## SnHg2S4 (space group I-42m, No. 121)
r2SCAN+rVV10 results
volume per atom: 26 Å^3/atom

## Sc5B4N3 (space group P-3m1, No. 164)
DFT (r2SCAN) results
volume per atom: 11 Å^3/atom